We ran rev-vdW-DF2 on BH₃(ads) → BH₂(ads) + H(ads) on the Ru(101̄1) surface (remark: this method missed its lab check) and found that its barrier height from the adsorbed reactant to the transition state is 0.16 eV and its transition-state energy relative to the gas-phase reactant is -2.85 eV.